Calculated properties

AgCuBr2 (P3m1) by PET-OMat-S (machine-learned potential) => volume per atom 26.8 Å3/atom